crystal; space group; method; result
Ba2AlSbAs; P21/m; r²SCAN+rVV10; "nearest neighbours (Al–As) 2.35 Å; nearest neighbours (Al–Sb) 2.71 Å; nearest neighbours (Ba–As) 3.11 Å"
CaCo2P2; P-3m1; r2SCAN; "field gradient Vzz (Ca) -0.96 ×10²¹ V/m²; field gradient's asymmetry (Ca) 0.00; quadrupole coupling size (Ca) 0.950 MHz; highest NQR line (Ca) 0.204 MHz; field gradient Vzz (Co) 2.21 ×10²¹ V/m²; field gradient's asymmetry (Co) 0.00"
tetragonal TaPdGa; I4mm, #107; r2SCAN; "reflectance (450 nm) 48 %; reflectance (550 nm) 52 %; reflectance (633 nm) 49 %; reflectance (650 nm) 48 %"
Y2ScZr; Amm2; r2SCAN; calculated band gap 0.00 eV
KVO(PO4); P212121; r²SCAN+U; "mean Bader charge (K) 0.90 e; mean Bader charge (V) 2.12 e; mean Bader charge (P) 3.87 e; mean Bader charge (O) -1.38 e"
NaDySeS; R3m; r²SCAN shifted to the HSE06 gap; "refractive index at long wavelengths 2.28; electronic permittivity 5.22; refractive index at 589 nm 2.41; birefringence at long wavelengths 0.125; birefringence at 589 nm 0.164; Abbe number 13"
LaMgPd2In4; Amm2; r2SCAN; volume 22.4 Å³/atom
tetragonal SrNi2V2O8; I4_1cd, #110; r²SCAN+U; "electron mass (in the ab plane) 5.6 m_e; electron mass (along c) 17 m_e"
tetragonal Ni2ZnGa2; P4/mbm, #127; r2SCAN; "quadrupole coupling size (Zn) 24.9 MHz; highest NQR line (Zn) 7.47 MHz; field gradient Vzz (Ga) 4.80 ×10²¹ V/m²; field gradient's asymmetry (Ga) 0.91; quadrupole coupling size (Ga) 19.8 MHz; highest NQR line (Ga) 11.2 MHz"
monoclinic InCrF4; C2/m, #12; r²SCAN with spin–orbit coupling; "magnetic anisotropy constant 0.056 MJ/m³; magnetic anisotropy energy 0.033 meV per magnetic atom; spin magnetisation 0.36 T"
CaYCo4; F-43m; r2SCAN; "wavelength (dip in reflectance) 390 nm; reflectance (dip in reflectance) 45 %"
hexagonal VMoGaC; P6_3mc, #186; r2SCAN; "permittivity at 633 nm (ε1) 10; permittivity at 633 nm (ε2) 14"
orthorhombic Sr3Pd2Au9; Immm, #71; r2SCAN; states at the Fermi level 0.32 per eV per atom
cubic LiRuPdSi; F-43m, #216; r2SCAN; "interband ε2 (0.5 eV) 18; interband ε2 (0.75 eV) 15; interband ε2 (1 eV) 15; interband ε2 (1.25 eV) 17; interband ε2 (1.5 eV) 22; interband ε2 (2 eV) 15"
orthorhombic La2Au5Al8Si2; Cmmm, #65; r2SCAN; states at Fermi level with spin-orbit coupling 0.33 per eV per atom
monoclinic SrCuTeO5; C2/c, #15; r²SCAN+U; "mean Bader charge (Sr) 1.66 e; mean Bader charge (Cu) 1.23 e; mean Bader charge (Te) 3.45 e; mean Bader charge (O) -1.27 e"